| Formula | System | Method | Remark | Isotropic ⁶⁹Ga hyperfine coupling a [MHz] | Axial ⁶⁹Ga hyperfine coupling b (A∥ = a + 2b) [MHz] |
|---|---|---|---|---|---|
| wurtzite GaN | Ir_Ga center, charge 0, spin 1, about Cs symmetry, nucleus: Ga with 4 N at 1.91 to 1.95 Å, 3.25 Å from the atom with the most spin, mean of 2 alike | hybrid DFT (HSE06) | the isotropic part lacks core polarization | 16.2 | 1.49 |